DFT results

rev-vdW-DF2 gives Cl$_{6}$MnRh (C2) a cell volume per atom of 22.2 Å^3/atom.